Relaxed structures from a DFT study of these cases:
- an O vacancy with added N near the interface of amorphous HfO2 on amorphous Al2O3
- an O vacancy near the interface of amorphous HfO2 on amorphous Al2O3

They can include metastable forms and reference structures, such as a clean host or a free molecule. Learned potentials proposed many of the starting structures, and made any amorphous part.

A periodic cell (Al52Hf40NO157, charge +1), relaxed in HSE06:
250
Lattice="11 0 0 0 11 0 0 0 23.3476" pbc="T T T"
Al 3.316 7.157 0.057
O 0.75 4.5 0.154
Hf 0.054 6.536 0.275
Hf 1.196 9.482 0.323
Hf 4.686 2.229 0.417
O 9.665 3.066 0.51
O 3.768 5.44 0.547
O 2.428 0.143 0.564
O 7.118 7.248 0.616
Hf 8.164 1.822 0.782
Hf 4.49 9.976 1.046
Hf 8.052 8.933 1.055
O 1.76 7.618 1.217
O 10.033 8.204 1.156
O 4.409 7.812 1.387
O 8.592 10.968 1.464
O 7.467 4.973 1.594
O 0.971 1.904 1.68
Hf 5.364 5.76 1.84
O 6.317 9.814 1.794
O 5.058 3.689 1.935
O 4.406 1.067 2.012
O 10.179 5.59 2.016
Hf 0.051 3.728 2.124
O 0.834 9.932 2.311
O 7.06 1.733 2.594
Hf 2.322 0.685 2.758
O 3.414 9.868 2.798
O 1.665 4.369 2.975
Hf 10.617 8.466 3.134
Hf 2.883 7.927 3.156
O 8.438 9.038 3.152
Hf 8.471 5.265 3.327
O 3.894 6.216 3.33
Hf 7.401 10.878 3.356
O 9.557 3.471 3.545
O 6.595 6.426 3.505
Hf 5.305 2.542 3.626
O 1.102 7.308 3.703
O 3.457 1.827 4.111
O 9.439 6.997 4.146
O 7.112 3.943 4.335
O 8.981 0.541 4.475
O 1.283 0.786 4.472
O 4.589 4.166 4.535
Hf 2.676 4.93 4.522
Hf 7.497 7.921 4.724
O 6.317 9.693 4.652
O 10.741 9.177 5.013
O 6.483 1.514 5.139
Hf 8.413 2.488 5.052
O 3.232 8.172 5.24
Hf 10.763 0.112 5.526
Hf 5.849 5.493 5.511
O 1.838 3.429 5.556
O 7.856 6.006 5.663
O 1.458 6.011 5.884
O 5.797 7.511 5.866
O 4.18 0.205 6.043
Hf 10.604 7.208 6.046
Hf 4.726 9.268 6.01
Hf 2.631 1.579 6.09
O 10.289 2.052 6.174
O 10.171 5.143 6.156
O 8.534 8.645 6.224
O 3.958 5.512 6.555
O 4.325 2.756 6.836
O 1.431 0.01 6.878
O 8.188 3.201 6.894
Hf 0.723 4.189 7.055
Hf 5.66 1.232 7.189
Hf 2.739 7.003 7.232
O 0.993 8.191 7.276
O 6.399 5.021 7.439
O 9.938 10.616 7.438
Hf 8.512 5.146 7.472
O 7.749 0.839 7.552
Hf 7.982 9.85 7.637
O 5.923 10.095 7.612
O 9.64 7.005 7.839
O 1.621 2.459 7.851
O 3.752 8.679 7.871
Hf 9.462 1.833 8.087
Hf 4.794 4.162 8.279
O 1.6 5.563 8.341
O 10.133 3.855 8.416
Hf 0.685 9.901 8.396
O 3.929 0.817 8.628
O 5.956 2.532 8.789
O 4.084 6.027 9.201
O 0.018 0.807 9.384
O 8.528 9.306 9.428
Hf 4.352 9.979 9.419
O 8.427 5.545 9.51
Hf 2.2 1.599 9.613
O 3.328 3.443 9.565
O 2.163 10.397 9.73
Hf 9.49 7.357 9.892
O 8.905 2.23 9.985
O 0.236 8.549 9.978
O 5.873 8.533 9.99
Hf 2.311 5.07 10.157
O 5.922 0.057 10.349
O 0.856 3.785 10.534
Hf 9.568 4.117 10.544
Hf 5.498 2.056 10.742
O 5.545 4.093 10.834
Hf 4.624 7.173 10.813
O 2.329 6.999 10.895
O 10.468 6.042 11.079
O 3.677 9.005 11.137
Hf 7.284 9.681 11.075
O 3.667 1.498 11.228
Hf 10.187 0.92 11.309
O 8.402 7.92 11.497
O 1.262 1.482 11.611
Hf 1.544 8.974 11.571
O 8.263 0.335 11.764
N 3.063 6.126 11.904
O 8.216 4.462 12.039
O 6.158 6.543 12.017
O 10.175 2.786 12.105
Al 6.493 4.787 12.077
O 10.947 10.159 12.119
Al 0.875 3.244 12.243
O 6.4 2.098 12.606
Al 2.715 1.259 12.737
Al 10.714 6.304 12.826
Al 7.49 7.374 12.97
O 0.999 7.552 13.022
O 6.839 9.138 12.985
O 0.61 4.806 13.154
O 2.1 10.462 13.206
Al 8.07 1.383 13.296
O 2.239 2.959 13.365
O 9.023 6.359 13.581
O 4.186 0.687 13.662
O 9.801 0.8 13.657
Al 2.649 6.678 13.697
O 6.546 4.627 13.858
Al 0.28 10.72 13.895
Al 8.331 4.579 13.982
O 3.486 8.253 14.008
Al 5.584 1.601 14.129
O 8.591 2.844 14.271
Al 3.558 10.063 14.291
O 4.318 5.902 14.417
O 6.972 0.521 14.48
Al 1.484 4.108 14.709
O 6.72 7.333 14.723
Al 6.804 9.755 14.654
O 0.842 1.229 14.879
Al 10.175 2.149 14.91
Al 4.867 7.564 14.996
Al 5.328 4.648 15.111
O 1.915 5.848 15.127
O 10.777 9.673 15.222
O 5.148 9.537 15.274
O 5.183 2.836 15.354
O 10.795 3.82 15.373
O 8.187 9.2 15.61
O 8.389 5.216 15.8
O 3.022 10.822 15.797
Al 8.176 7.312 15.873
O 2.367 3.209 16.008
Al 2.156 1.361 16.053
O 9.95 7.094 16.201
O 9.596 1.222 16.302
Al 9.291 10.423 16.355
Al 10.2 5.194 16.457
Al 0.026 8.469 16.5
O 4.315 7.354 16.661
O 5.799 4.898 16.865
Al 2.206 6.258 16.854
Al 4.321 10.328 17.007
Al 5.468 2.429 17.128
O 1.592 7.935 17.167
O 5.257 0.759 17.316
O 7.209 2.867 17.345
Al 7.588 4.678 17.326
O 0.665 5.522 17.394
Al 8.466 1.664 17.549
O 7.344 7.157 17.477
O 10.323 9.706 17.633
O 7.983 10.983 17.602
O 2.442 1.556 17.761
Al 2.505 3.394 17.802
Al 5.605 7.629 17.802
O 9.541 4.381 17.944
O 3.149 5.193 17.92
O 5.515 9.352 18.011
O 2.948 10.072 18.217
O 4.375 3.185 18.408
Al 4.865 4.996 18.448
Al 2.096 8.665 18.704
Al 6.863 10.245 18.697
O 1.137 3.554 18.971
O 9.092 2.049 19.12
Al 0.11 5.055 19.064
O 7.576 5.125 19.071
O 5.298 6.592 19.171
Al 10.677 10.379 19.231
Al 2.668 0.51 19.258
Al 7.998 6.96 19.264
O 9.718 6.852 19.53
O 7.652 8.852 19.487
O 0.842 0.629 19.571
Al 8.778 3.831 19.577
O 0.647 8.982 19.681
O 1.094 6.238 20.017
O 3.024 7.918 19.973
O 6.686 0.417 20.095
Al 0.989 2.305 20.204
O 2.74 1.996 20.286
O 5.33 4.439 20.279
Al 3.961 3.217 20.395
O 9.433 10.781 20.382
Al 8.244 1.274 20.518
Al 10.991 7.551 20.477
O 10.222 4.21 20.554
O 3.75 10.639 20.56
Al 2.674 6.309 20.816
O 7.803 3.029 20.853
Al 5.714 6.095 20.979
O 7.256 6.983 20.996
O 2.972 4.531 21.152
Al 7.248 8.721 21.191
Al 3.97 8.881 21.156
Al 5.268 0.279 21.255
O 5.042 2.238 21.442
O 5.66 9.365 21.5
Al 6.363 3.49 21.644
O 4.315 6.965 21.732
O 0.482 2.416 21.919
Al 9.551 10.633 22.121
O 0.089 8.084 22.194
O 8.484 1.012 22.298
Al 10.374 3.868 22.348
O 6.395 5.097 22.413
O 8.39 9.312 22.42
O 1.944 6.347 22.477
O 9.451 5.543 22.74
O 3.134 8.961 22.814
Al 2.51 4.554 22.921
O 0.096 10.951 22.867
O 5.149 0.338 23.04
Al 1.342 1.538 23.286
O 6.607 2.704 23.294
O 2.821 2.785 23.255
Al 7.778 5.724 23.33

A periodic cell (Al52Hf40NO157, net moment 1 μB), relaxed in HSE06:
250
Lattice="11 0 0 0 11 0 0 0 23.3476" pbc="T T T"
Al 3.317 7.168 0.02
O 0.76 4.521 0.151
Hf 0.054 6.558 0.251
Hf 1.202 9.515 0.337
Hf 4.698 2.285 0.428
O 2.418 0.183 0.521
O 9.676 3.074 0.509
O 3.766 5.458 0.525
O 7.139 7.265 0.607
Hf 8.172 1.837 0.794
Hf 4.525 9.993 0.974
Hf 8.075 8.945 1.08
O 1.752 7.625 1.161
O 10.056 8.224 1.156
O 4.431 7.824 1.332
O 8.597 10.981 1.465
O 7.469 4.986 1.588
O 0.997 1.944 1.679
Hf 5.359 5.803 1.847
O 6.325 9.825 1.798
O 5.063 3.739 1.946
O 4.406 1.132 1.995
O 10.181 5.628 2.009
Hf 0.073 3.772 2.147
O 0.86 9.896 2.333
O 7.062 1.752 2.602
O 3.414 9.923 2.631
Hf 2.348 0.719 2.749
O 1.638 4.41 3.048
Hf 2.908 7.983 3.067
Hf 10.662 8.377 3.15
O 8.451 9.038 3.162
Hf 8.444 5.267 3.329
O 3.906 6.257 3.309
Hf 7.399 10.89 3.369
O 9.547 3.486 3.534
O 6.6 6.454 3.496
Hf 5.301 2.608 3.65
O 1.173 7.224 3.685
O 3.493 1.808 4.132
O 9.435 6.971 4.173
O 7.095 3.957 4.331
O 8.981 0.56 4.477
O 1.278 0.842 4.451
O 4.531 4.206 4.591
Hf 2.633 5.116 4.596
Hf 7.483 7.928 4.733
O 6.366 9.736 4.713
Hf 8.4 2.503 5.048
O 3.256 8.504 4.95
O 10.775 9.159 4.994
O 6.469 1.544 5.137
Hf 10.779 0.109 5.495
O 1.914 3.494 5.575
Hf 5.756 5.536 5.593
O 7.781 6.027 5.717
O 5.791 7.567 5.87
O 1.361 6.046 6.014
Hf 4.67 9.265 6.022
O 4.191 0.245 6.086
Hf 2.641 1.609 6.098
O 10.087 5.099 6.138
Hf 10.557 7.184 6.088
O 10.295 2.076 6.177
O 8.579 8.608 6.225
O 3.839 5.842 6.41
O 1.421 0.011 6.838
O 8.128 3.175 6.901
O 4.359 2.8 6.98
Hf 0.651 4.122 7.015
Hf 5.666 1.227 7.183
O 0.953 8.184 7.324
O 9.917 10.615 7.414
O 7.746 0.816 7.494
O 6.298 4.999 7.481
Hf 8.447 5.113 7.475
Hf 2.611 6.915 7.594
Hf 7.944 9.83 7.595
O 5.9 10.111 7.676
O 1.604 2.419 7.835
O 3.72 8.667 7.847
O 9.599 6.939 7.855
Hf 9.44 1.797 8.083
O 10.081 3.806 8.417
O 1.495 5.371 8.38
Hf 0.657 9.913 8.371
Hf 4.899 4.031 8.58
O 3.881 0.788 8.665
O 6.01 2.36 8.911
O 4.097 5.911 9.205
O 0.004 0.799 9.373
O 8.419 9.254 9.389
Hf 4.302 9.935 9.418
O 8.382 5.482 9.519
Hf 2.209 1.624 9.613
O 3.209 3.478 9.641
O 2.134 10.332 9.737
Hf 9.433 7.328 9.875
O 0.035 8.647 9.93
O 8.873 2.176 9.98
O 5.805 8.476 10.003
O 2.277 7.255 10.116
Hf 2.215 5.159 10.25
O 5.861 10.963 10.419
Hf 9.569 4.055 10.524
O 0.779 3.793 10.572
O 5.602 4.002 10.764
Hf 4.504 7.149 10.817
Hf 5.573 1.909 10.861
O 10.481 6.037 11.035
Hf 7.244 9.604 11.071
O 3.659 8.99 11.228
Hf 10.189 0.839 11.296
O 3.694 1.499 11.25
Hf 1.539 8.884 11.393
O 8.358 7.864 11.491
O 1.27 1.454 11.591
O 8.245 0.276 11.767
O 8.22 4.43 12.034
Al 6.494 4.763 12.039
N 3.202 5.908 12.036
O 6.116 6.499 12.001
O 10.141 2.695 12.099
O 10.978 10.112 12.112
Al 0.841 3.184 12.244
Al 2.72 1.222 12.737
O 6.448 2.079 12.681
Al 10.718 6.262 12.786
O 1.085 7.446 12.864
Al 7.453 7.321 12.968
O 6.827 9.09 12.999
O 0.548 4.744 13.156
O 2.116 10.465 13.224
Al 8.111 1.334 13.315
O 2.208 2.914 13.372
O 9.029 6.332 13.566
O 4.225 0.664 13.661
O 9.815 0.738 13.678
Al 2.706 6.636 13.69
O 6.551 4.6 13.836
Al 0.321 10.671 13.879
Al 8.341 4.543 13.959
O 3.494 8.222 14.057
Al 5.616 1.555 14.187
O 8.617 2.812 14.283
Al 3.561 10.039 14.282
O 7.007 0.476 14.51
O 4.346 5.882 14.511
Al 1.483 4.082 14.694
O 6.727 7.305 14.739
Al 6.821 9.711 14.662
O 0.846 1.195 14.901
Al 10.199 2.11 14.92
Al 4.874 7.55 15.038
Al 5.372 4.623 15.127
O 1.909 5.83 15.103
O 10.802 9.632 15.215
O 5.167 9.517 15.297
O 5.22 2.814 15.383
O 10.813 3.782 15.395
O 8.208 9.17 15.617
O 8.398 5.193 15.795
O 3.057 10.823 15.794
Al 8.19 7.287 15.875
Al 2.174 1.351 16.047
O 2.388 3.198 15.998
O 9.962 7.067 16.201
O 9.615 1.199 16.317
Al 9.307 10.403 16.349
Al 10.217 5.17 16.445
Al 0.034 8.445 16.502
O 4.318 7.362 16.702
Al 2.223 6.243 16.832
O 5.832 4.882 16.882
Al 4.341 10.317 17.005
Al 5.492 2.418 17.155
O 1.603 7.917 17.157
O 5.282 0.747 17.331
Al 7.617 4.663 17.337
O 7.234 2.852 17.369
O 0.685 5.504 17.378
O 7.358 7.159 17.485
Al 8.491 1.648 17.562
O 10.336 9.692 17.632
O 8.002 10.969 17.609
O 2.462 1.554 17.756
Al 2.518 3.39 17.79
Al 5.623 7.635 17.821
O 9.557 4.375 17.943
O 3.168 5.183 17.905
O 5.526 9.353 18.032
O 2.956 10.072 18.206
O 4.389 3.18 18.413
Al 4.882 4.995 18.448
Al 2.111 8.659 18.685
Al 6.874 10.249 18.706
O 1.152 3.548 18.962
O 9.123 2.046 19.129
Al 0.131 5.051 19.052
O 7.602 5.127 19.078
O 5.315 6.589 19.177
Al 10.69 10.377 19.23
Al 2.682 0.51 19.25
Al 8.009 6.964 19.27
O 9.73 6.862 19.516
O 7.653 8.856 19.503
O 0.854 0.629 19.565
Al 8.802 3.832 19.581
O 0.669 8.984 19.67
O 1.113 6.251 19.979
O 3.048 7.926 19.952
O 6.704 0.427 20.095
Al 1 2.304 20.202
O 2.751 1.997 20.285
O 5.347 4.445 20.27
Al 3.972 3.222 20.386
O 9.446 10.779 20.386
Al 8.263 1.278 20.526
Al 0.004 7.555 20.461
O 3.78 10.65 20.538
O 10.246 4.222 20.551
Al 2.69 6.318 20.786
O 7.823 3.034 20.851
Al 5.726 6.097 20.978
O 7.266 6.987 20.999
O 2.984 4.543 21.126
Al 3.982 8.896 21.139
Al 5.283 0.311 21.25
Al 7.251 8.723 21.21
O 5.062 2.253 21.421
O 5.666 9.38 21.529
Al 6.381 3.498 21.638
O 4.326 6.976 21.714
O 0.49 2.426 21.913
Al 9.546 10.633 22.129
O 0.069 8.086 22.169
O 8.486 1.018 22.301
Al 10.38 3.879 22.355
O 6.402 5.105 22.405
O 1.947 6.358 22.436
O 8.39 9.319 22.432
O 9.45 5.543 22.728
O 3.134 8.979 22.784
Al 2.513 4.578 22.899
O 0.08 10.954 22.878
O 5.177 0.395 23.026
O 2.834 2.818 23.234
Al 1.358 1.576 23.286
O 6.625 2.728 23.291
Al 7.783 5.734 23.33

A periodic cell (Al52Hf40NO157, charge -1), relaxed in HSE06:
250
Lattice="11 0 0 0 11 0 0 0 23.3476" pbc="T T T"
Al 3.338 7.157 0.012
O 0.771 4.516 0.151
Hf 0.067 6.553 0.262
Hf 1.205 9.498 0.321
Hf 4.71 2.285 0.437
O 2.418 0.173 0.511
O 9.68 3.078 0.499
O 3.783 5.447 0.523
O 7.153 7.257 0.621
Hf 8.174 1.843 0.784
Hf 8.072 8.946 1.048
Hf 4.519 9.992 0.966
O 1.764 7.614 1.153
O 10.055 8.224 1.152
O 4.434 7.815 1.336
O 8.598 10.991 1.456
O 7.466 4.983 1.593
O 0.995 1.948 1.664
O 6.326 9.825 1.769
Hf 5.351 5.806 1.876
O 4.401 1.121 1.992
O 5.062 3.739 1.962
O 10.178 5.625 2.008
Hf 0.063 3.77 2.153
O 0.864 9.888 2.32
O 7.042 1.758 2.598
O 3.414 9.924 2.631
Hf 2.333 0.718 2.736
O 1.624 4.433 3.055
Hf 2.885 7.996 3.078
O 8.435 9.045 3.148
Hf 10.633 8.405 3.158
Hf 8.44 5.285 3.333
O 3.886 6.276 3.332
Hf 7.383 10.892 3.346
O 9.535 3.495 3.536
O 6.597 6.468 3.498
Hf 5.284 2.62 3.682
O 1.14 7.241 3.68
O 3.45 1.845 4.1
O 9.419 6.991 4.179
O 7.086 3.991 4.338
O 1.229 0.863 4.414
O 8.935 0.576 4.482
O 4.522 4.248 4.586
Hf 2.603 5.122 4.611
Hf 7.464 7.956 4.745
O 6.337 9.754 4.686
O 3.227 8.51 4.962
O 10.749 9.188 4.997
Hf 8.369 2.524 5.07
O 6.445 1.595 5.185
Hf 10.736 0.149 5.496
O 1.848 3.521 5.561
Hf 5.768 5.566 5.598
O 7.77 6.06 5.737
O 5.726 7.577 5.84
O 1.401 6.112 6.045
Hf 4.634 9.32 6.03
O 4.16 0.286 6.065
Hf 2.593 1.625 6.066
Hf 10.556 7.216 6.106
O 10.237 2.088 6.193
O 10.097 5.152 6.169
O 8.534 8.668 6.229
O 3.853 5.659 6.628
O 1.377 0.048 6.807
O 4.255 2.807 6.841
O 8.12 3.225 6.911
Hf 0.656 4.178 7.066
Hf 5.586 1.302 7.294
O 0.908 8.232 7.361
O 9.867 10.691 7.409
O 6.294 5.029 7.49
Hf 8.433 5.139 7.526
Hf 7.905 9.922 7.592
O 5.867 10.173 7.637
O 7.666 0.921 7.672
Hf 2.58 6.992 7.711
O 1.602 2.459 7.832
O 9.544 6.973 7.85
O 3.701 8.744 7.851
Hf 9.404 1.88 8.14
Hf 4.598 4.213 8.284
O 10.092 3.854 8.436
O 1.511 5.384 8.424
Hf 0.617 9.998 8.377
O 3.862 0.874 8.61
O 5.815 2.677 8.926
O 4.049 6 9.24
O 8.365 9.296 9.348
O 10.942 0.877 9.379
Hf 4.281 10.052 9.46
Hf 2.208 1.73 9.644
O 8.403 5.471 9.589
O 3.191 3.585 9.685
O 2.099 10.437 9.707
Hf 9.411 7.376 9.852
O 10.956 8.771 9.912
O 2.22 7.378 9.972
O 5.726 8.568 9.986
O 8.85 2.322 10.061
O 5.871 0.088 10.349
Hf 2.162 5.293 10.386
O 0.773 3.8 10.594
Hf 9.627 4.144 10.632
Hf 4.411 7.267 10.835
Hf 5.535 2.158 10.917
O 10.61 6.145 10.924
Hf 7.183 9.675 11.029
O 3.692 1.461 11.225
O 3.575 9.088 11.239
Hf 10.19 0.88 11.32
O 8.219 7.831 11.366
Hf 1.461 8.935 11.371
O 5.335 3.991 11.467
O 1.285 1.475 11.597
O 8.307 0.237 11.748
N 3.336 5.888 12.055
O 10.97 10.156 12.103
O 10.19 2.686 12.204
O 5.917 6.696 12.171
Al 0.877 3.216 12.277
O 9.026 4.901 12.504
Al 2.729 1.199 12.727
O 6.49 1.855 12.717
Al 5.115 5.195 12.711
Al 10.415 6.209 12.765
O 0.927 7.489 12.781
Al 7.402 7.417 12.922
O 6.828 9.178 12.964
O 0.71 4.887 13.107
O 2.1 10.413 13.215
Al 8.074 1.129 13.377
O 2.252 2.92 13.372
Al 2.384 6.645 13.482
O 4.183 0.63 13.68
O 9.8 0.638 13.733
O 8.983 7.026 13.772
O 6.534 4.486 13.854
Al 0.328 10.624 13.888
Al 8.258 4.314 13.994
O 3.404 8.098 14.021
Al 5.634 1.418 14.207
O 8.559 2.633 14.333
Al 3.528 9.969 14.272
O 4.523 5.618 14.442
O 6.983 0.326 14.621
Al 1.563 4.099 14.674
O 6.625 7.431 14.747
Al 6.78 9.532 14.712
O 0.887 1.174 14.848
Al 10.223 2.055 14.884
Al 4.788 7.397 14.938
O 2.04 5.829 15.073
O 10.861 9.595 15.243
O 10.856 3.759 15.295
Al 5.502 4.412 15.264
O 5.064 9.461 15.268
O 5.291 2.625 15.51
Al 8.377 7.251 15.568
O 8.478 5.132 15.674
O 8.242 9.133 15.653
O 3.061 10.8 15.8
Al 2.196 1.336 16.02
O 2.424 3.179 15.986
O 10.073 6.994 16.216
O 9.733 1.182 16.351
Al 10.319 5.144 16.393
Al 9.33 10.378 16.361
Al 0.082 8.404 16.521
O 4.268 7.155 16.616
Al 2.389 6.238 16.809
O 5.892 4.859 16.931
Al 4.342 10.225 16.971
O 1.653 7.875 17.182
Al 5.609 2.265 17.28
Al 7.699 4.854 17.343
O 0.818 5.42 17.323
O 7.308 2.864 17.425
O 7.463 6.948 17.366
O 8.047 0.002 17.603
O 5.397 0.569 17.551
Al 8.587 1.669 17.559
O 10.362 9.647 17.643
O 2.527 1.528 17.734
Al 5.692 7.463 17.655
Al 2.552 3.364 17.776
O 5.553 9.179 17.85
O 9.601 4.447 17.919
O 3.235 5.108 17.947
O 2.992 10.032 18.207
O 4.469 3.094 18.443
Al 4.946 4.915 18.488
Al 6.75 10.309 18.549
Al 2.134 8.631 18.699
O 1.173 3.497 18.945
Al 0.199 5.016 19.001
O 9.211 2.053 19.14
O 7.648 5.137 19.133
O 5.378 6.554 19.116
Al 2.711 0.484 19.233
Al 8.025 7.008 19.231
Al 10.707 10.346 19.227
O 7.583 8.886 19.384
O 0.879 0.602 19.536
O 9.731 6.959 19.52
Al 8.825 3.834 19.572
O 0.716 8.983 19.7
O 3.082 7.893 19.95
O 1.127 6.238 19.958
O 6.713 0.403 20.079
Al 1.007 2.266 20.19
O 2.761 1.966 20.285
O 5.344 4.441 20.284
Al 3.978 3.193 20.395
O 9.465 10.761 20.381
Al 8.277 1.258 20.491
O 10.271 4.237 20.536
Al 0.027 7.551 20.467
O 3.803 10.629 20.525
O 7.822 3.007 20.811
Al 2.71 6.29 20.775
Al 5.781 6.114 20.943
O 7.284 7.051 20.966
O 2.983 4.515 21.125
Al 7.266 8.791 21.112
Al 4.01 8.873 21.134
Al 5.302 0.299 21.246
O 5.079 2.245 21.424
O 5.679 9.387 21.535
Al 6.401 3.496 21.622
O 4.36 6.957 21.702
O 0.498 2.417 21.902
Al 9.551 10.642 22.125
O 0.1 8.082 22.182
O 8.495 1.029 22.286
Al 10.396 3.882 22.34
O 6.469 5.113 22.356
O 1.968 6.347 22.425
O 8.387 9.329 22.401
O 9.468 5.545 22.729
O 3.15 8.966 22.775
Al 2.524 4.568 22.898
O 0.085 10.952 22.877
O 5.181 0.398 23.026
O 2.844 2.808 23.236
Al 1.362 1.568 23.277
O 6.631 2.745 23.288
Al 7.801 5.732 23.338
